| Formula | Symmetry | Case | Method | Remark | Calculated band gap [eV] | experimental value |
|---|---|---|---|---|---|---|
| CuAu-ordered GaP$_{0.5}$As$_{0.5}$ | P$\bar{4}$m2 | - | PBE0 | - | 2.60 | GaP0.5As0.5 (alloy, F-43m): band gap 2.05 eV |
| h-BN | P63/mmc | +2% uniaxial strain along [11-20] | rev-vdW-DF2 | - | 3.43 | unstrained BN (hexagonal, P63/mmc): band gap 6.4 eV (approximate) |
| tetragonal TiO$_{2}$ | P4$_{2}$/nmc | lattice parameters set to HfO$_{2}$ values | PBE0 | - | 3.90 | unstrained TiO2 (phase not stated): band gap 3.3 eV |
| triclinic Na$_{4}$GeO$_{4}$ | P$\bar{1}$ | - | mBJ | - | 6.44 | - |
| orthorhombic ordered Mg$_{0.25}$Cd$_{0.75}$S | Amm2 | - | GGA-PBE | - | 1.46 | - |
| Al8P2As3Sb3 | P3m1 | -2.4% uniaxial strain along [0001] | HSE06@PBE | - | 0.73 | - |
| GeSn3O8 | Cmmm | - | HSE06@PBE | - | 2.30 | - |
| tetragonal CdZn$_{2}$O$_{3}$ | I$\bar{4}$m2 | - | DFT-LDA | doubtful: the gap is so narrow that the bands may be crossed or inverted | 0.10 | - |
| orthorhombic Al$_{7}$PAs$_{6}$ | Imm2 | +1% (001) biaxial strain | GGA-PBE | - | 1.39 | - |
| tetragonal NaLaMn$_{2}$O$_{6}$ | P4/mmm | ε_[110] = -1.6%, uniaxial | GGA-PBEsol | not the ground state | 0.00 | - |
| CdSiSe3 | Cm | at 1.5 GPa | r2SCAN meta-GGA | - | 0.63 | - |
| monoclinic ordered PdGe$_{0.5}$Si$_{0.5}$ | P2$_{1}$ | -1.5% (100) biaxial strain | GGA-PBEsol | - | 0.00 | - |